ordered Hf0.5Zr0.5O2 (space group No. 7), Sb_Hf, polar orthorhombic phase, Hf and Zr in alternate (001) planes, charge 0, spin 1/2, about C1 symmetry, nucleus: Sb with 6 O at 2.02 to 2.33 Å, part of the defect and with the most spin by HSE06 (remark: this charge is never the stable one) => quadrupole coupling eQVzz/h of ¹²¹Sb -85.8 MHz, field-gradient asymmetry η 0.88, net spin on the atom (in its Voronoi cell) 0.338 electrons, net s spin on the atom (in its PAW sphere) 0.352 electrons, net p spin on the atom (in its PAW sphere) 0.040 electrons, net d spin on the atom (in its PAW sphere) -0.002 electrons
tetragonal rutile tin dioxide, Sb_Sn-Zn_Sn pair, charge +1, spin 1, about C1 symmetry, nucleus: Sb with 6 O at 1.94 to 2.03 Å, part of the defect, 4.97 Å from the atom with the most spin by HSE06 => quadrupole coupling eQVzz/h of ¹²¹Sb -91.0 MHz, field-gradient asymmetry η 0.80, net spin on the atom (in its Voronoi cell) 0.000 electrons
germanium (Ge), Sb_Ge-V_Ge pair, at the measured lattice, charge -2, spin 1/2, about Cs symmetry, nucleus: Sb with 3 Ge at 2.64 to 2.65 Å, part of the defect, 3.37 Å from the atom with the most spin by DD-PBE0 on HSE06 geometries (remark: probably depends on the cell's size) => quadrupole coupling eQVzz/h of ¹²¹Sb 152 MHz, net spin on the atom (in its Voronoi cell) 0.007 electrons